Simulation summary

| Crystal | Case | Theory | Remark | Result |
|---|---|---|---|---|
| a-In-Ga-Zn-O (In:Ga:Zn = 1:2:1) containing an Cl_i defect | charge -1, as a chloride ion, with Cl bonded to In at 2.56 Å, In at 2.68 Å | DFT (r2SCAN) | a learned potential made the glass | highest harmonic wavenumber of the defect with the host atoms frozen 259 1/cm; net charge on that Cl (Bader partitioning) -0.67 e |
| one F atom replacing one O atom in amorphous In-Zn oxide (In:Zn atomic ratio 5:1) | charge state +1, F⁻ ion bound to one Zn at 1.98 Å and one In at 2.10 Å | DFT (r2SCAN) | a learned potential made the glass | highest harmonic wavenumber of the defect with the host atoms frozen 444 1/cm; net charge on that F (Bader partitioning) -0.79 e |